Calculations on GaNaSe2 (space group #33) with r2SCAN+rVV10 yield a minimum CB to CB+1 separation ΔE_min around the CBM of 0.56 eV, a minimum directional electron effective mass of 0.22 m0, a maximum directional electron effective mass of 0.28 m0, a splitting between the spin-up and spin-down conduction band minima of 0.00 eV, a splitting between the lowest and next conduction bands at the conduction band minimum of 0.65 eV and a smallest energy separation to the next band among states near the valence band maximum of 0.01 eV. With r2SCAN+rVV10, we obtain for F6GaTl (space group #148) (remark: or more) a minimum CB to CB+1 separation ΔE_min around the CBM of 5.00 eV and a splitting between the lowest and next conduction bands at the conduction band minimum of 5.00 eV. Calculations on arsenic sesquisulfide (space group #227) with r2SCAN+rVV10 yield a minimum CB to CB+1 separation ΔE_min around the CBM of 0.00 eV, a minimum directional electron effective mass of 1.01 m0, a maximum directional electron effective mass of 1.01 m0, a splitting between the spin-up and spin-down conduction band minima of 0.00 eV, a splitting between the lowest and next conduction bands at the conduction band minimum of 0.00 eV and a smallest energy separation to the next band among states near the valence band maximum of 0.00 eV. Calculations on MgO2Zn (space group #123) with r2SCAN (remark: or more) yield a minimum CB to CB+1 separation ΔE_min around the CBM of 5.00 eV and a splitting between the lowest and next conduction bands at the conduction band minimum of 5.00 eV. Calculations on rock-salt sodium hydride with r2SCAN+rVV10 (remark: or more) yield a minimum CB to CB+1 separation ΔE_min around the CBM of 5.00 eV, a splitting between the lowest and next conduction bands at the conduction band minimum of 5.00 eV, a smallest energy separation to the next band among states near the valence band maximum of 3.00 eV and a splitting between the top two valence bands at the VBM of 3.00 eV.